Simulation summary

Calculations on a defect pair of a fluorine atom occupying an oxygen lattice site and a hafnium atom occupying a lanthanum lattice site in hexagonal La2O3 (#164) (charge -1, spin 1/2, on the O site with 6 La at a mean 2.73 Å, about C1 symmetry, nucleus: La with 7 O at 2.30 to 2.90 Å, 3.7 Å from the atom with the most spin) with DD-PBE0 on HSE06 geometries (remark: the cell is far too small for this state; the isotropic part lacks core polarization) yield an isotropic ¹³⁹La hyperfine coupling a of 15.6 MHz and an axial ¹³⁹La hyperfine coupling b (A∥ = a + 2b) of 6.91 MHz.